{"compound": "orthorhombic RbLi2BO3", "space_group": "Pnma, no. 62", "method": "r2SCAN+rVV10", "mean atomic volume [Å³/atom]": 11.9}
{"compound": "cubic VW", "space_group": "Pm-3m, no. 221", "method": "DFT-r2SCAN", "ΔEf [eV atom⁻¹]": -0.08}
{"compound": "tetragonal LaMgAl3", "space_group": "I-4m2, no. 119", "method": "r2SCAN with the coupling to phonons", "electronic heat capacity coefficient calculated with r2SCAN, after any correction for spin-orbit interaction [mJ/(mol K²)]": 7.83}
{"compound": "monoclinic CaBiSe2Br", "space_group": "C2/m, no. 12", "system": "wavelength: 355, thickness: 2000, diameter: 80, bias: 5, gap: HSE06, bands: semilocal, electron mobility: 30", "method": "a device simulation on DFT inputs", "remark": "with an input set by hand", "photodiode electron mobility μn [cm²/Vs]": 30.0}
{"compound": "monoclinic Sr3MoN4", "space_group": "C2/c, no. 15", "system": "(31-1) surface", "method": "DFT-r2SCAN", "γ_surf [J/m2]": 0.97}
{"compound": "rhombohedral Li4Sn", "space_group": "R-3m, no. 166", "method": "phonons alone in r2SCAN, at 300 K", "electron mean free path λ at 300 K (r2SCAN) [nm]": 7.1}
{"compound": "tetragonal Sr2Mn2CuAs2O2", "space_group": "I-4m2, no. 119", "method": "r2SCAN, with independent particles", "k (film, λ = 193 nm)": 1.51, "thin-film refractive index (n) at λ = 193 nm": 1.70, "film thickness required to reach an optical density of 3 at 193 nm [nm]": 71}
{"compound": "ilmenite sodium metabismuthate", "method": "Boltzmann equation in r2SCAN", "wave-like tunneling fraction of the lattice thermal conductivity at 300 K from the Boltzmann transport equation with r2SCAN [%]": 4.00, "ratio of maximum to minimum directional lattice thermal conductivity at 300 K from the Boltzmann transport equation with the r2SCAN functional": 2.70, "lattice thermal conductivity along the least conductive direction at 300 K (BTE, r2SCAN) [W/mK]": 2.42, "⟨Γ/ω⟩ (phonon BTE, r2SCAN, 300 K) [%]": 2.10, "isotropic average of the lattice thermal conductivity tensor at 300 K (Boltzmann transport, r2SCAN meta-GGA) [W/mK]": 5.16, "mean phonon thermal conductivity κph at 300 K and 20 nm grain size calculated with the r2SCAN functional [W/mK]": 2.13}
{"compound": "cubic LaAu4In", "space_group": "F-43m, no. 216", "method": "DFT-r2SCAN", "volumetric mass density [g/cm³]": 13.57, "atomization energy per atom [eV atom⁻¹]": 3.86, "density of states at the Fermi level [per eV per atom]": 0.142}
{"compound": "rhombohedral Cr3N2", "space_group": "R-3c, no. 167", "system": "(11-23) surface", "method": "DFT-r2SCAN", "vacuum work function [eV]": 4.32}
{"compound": "TaCo3Ga2", "space_group": "P-3m1", "system": "(11-20) surface", "method": "DFT-PBEsol", "γ_surf [J/m2]": 2.07}
{"compound": "tetragonal SmCo2Ge2", "space_group": "I4/mmm, no. 139", "method": "DFT-PBEsol", "room-temperature resistivity [μΩ cm]": 17.6}
{"compound": "TmCoSi2", "space_group": "Cmcm", "method": "DFT-r2SCAN", "bulk modulus [GPa]": 139}
{"compound": "cubic barium zirconium oxide", "space_group": "Pm-3m, no. 221", "method": "r2SCAN+rVV10", "volumetric mass density [g/cm³]": 6.23, "signed distance to the hull of all other phases (positive above) [meV atom⁻¹]": -54, "atomization energy per atom [eV atom⁻¹]": 7.02, "experiment": "density = 6.23 g/cm³ (cubic perovskite, theoretical density)"}
{"compound": "cubic In3AlO6", "space_group": "Ia-3, no. 206", "method": "DD-r2SCANH with spin-orbit coupling", "calculated VBM–CBM gap [eV]": 4.13}
{"compound": "monoclinic TaNb2C3", "space_group": "C2/m, no. 12", "method": "DFT-r2SCAN", "bulk modulus [GPa]": 321}
{"compound": "rhombohedral CuSiAsS", "space_group": "R3m, no. 160", "system": "(11-20) surface", "method": "DFT-r2SCAN", "ionisation energy [eV]": 5.00}
{"compound": "monoclinic ditantalum pentoxide (Ta2O5)", "space_group": "C2, no. 5", "method": "MPB, on r2SCAN with the gap of HSE06", "shortest wavelength with anomalous dispersion in a waveguide [nm]": 551}
{"compound": "hexagonal BaPd5", "space_group": "P6/mmm, no. 191", "method": "anisotropic Eliashberg theory in r2SCAN", "anisotropic Migdal–Eliashberg critical temperature Tc (r²SCAN, SOC-corrected where applicable) [K]": 0.2}
{"compound": "orthorhombic Li2PtO2", "space_group": "Immm, no. 71", "method": "DFT-r2SCAN", "G-modulus [GPa]": 48, "Young modulus [GPa]": 124}
{"compound": "orthorhombic K3Tl3Bi2", "space_group": "Cmcm, no. 63", "method": "DFT-r2SCAN", "bulk modulus [GPa]": 11}
{"compound": "tetragonal YZr2N3", "space_group": "I4/mmm, no. 139", "method": "DFT-r2SCAN", "lowest principal plasma energy [eV]": 5.33, "second-highest principal plasma energy divided by the highest": 1, "solar absorptance of a flat surface [%]": 26, "luminous transmittance in daylight (10 nm film) [%]": 83, "localized surface plasmon resonance quality factor −ε1/ε2 at 633 nm": 4.24, "reflectivity R(λ = 633 nm) [%]": 87}
{"compound": "monoclinic silver fluosilicate (Ag2SiF6)", "space_group": "C2/m, no. 12", "method": "DFT-r2SCAN", "ΔEf [eV atom⁻¹]": -2.47}
{"compound": "tetragonal Sr2RuNbO6", "space_group": "I4/m, no. 87", "method": "DFT-r2SCAN", "reflectance difference between polarizations at 633 nm [points]": 2, "imaginary part of the interband dielectric function averaged over 800–2500 nm": 0.1, "⟨σ_abs⟩/V over the 700–1350 nm band for a small sphere in H₂O [μm² per μm³]": 0.84, "⟨σ_abs⟩/V over the 400–700 nm band for a small sphere in H₂O [μm² per μm³]": 11.1}
{"compound": "rhombohedral MgCdO2", "space_group": "R-3m, no. 166", "method": "DFT-HSE06", "calculated Eg (direct) [eV]": 3.44, "volumetric mass density [g/cm³]": 6.27, "signed distance to the hull of all other phases (positive above) [meV atom⁻¹]": 60}
{"compound": "tetragonal ThOs2Ge2", "space_group": "I4/mmm, no. 139", "system": "(001) surface", "method": "r2SCAN+rVV10", "vacuum work function [eV]": 2.88}
{"compound": "hexagonal Ca3(BO3)P", "space_group": "P63/mmc, no. 194", "method": "DFT-HSE06", "calculated Eg (direct) [eV]": 3.30}
{"compound": "MgTiN2", "space_group": "R-3m", "method": "DFT-r2SCAN", "volumetric mass density [g/cm³]": 4.26, "signed distance to the hull of all other phases (positive above) [meV atom⁻¹]": -119, "atomization energy per atom [eV atom⁻¹]": 5.56}
{"compound": "monoclinic Mg2SnGeN4", "space_group": "Pc, no. 7", "system": "(100) surface", "method": "DFT-r2SCAN", "γ_surf [J/m2]": 1.80}
{"compound": "cubic Ca3ZnO", "space_group": "Pm-3m, no. 221", "method": "DFT-r2SCAN", "TDDFT absorption depth at 30.4 nm [nm]": 16.8, "TDDFT absorption depth at 58.4 nm [nm]": 47.9, "TDDFT reflectance at 30.4 nm [%]": 1.79, "TDDFT reflectance at 58.4 nm [%]": 0.30}
{"compound": "monoclinic Ca2Pd2In", "space_group": "C2/c, no. 15", "system": "(010) surface", "method": "DFT-r2SCAN", "γ_surf [J/m2]": 0.92}
{"compound": "Sc2GeO5", "space_group": "C2/c", "method": "r2SCAN+rVV10", "net magnetic moment μ [μB/atom]": 0.00}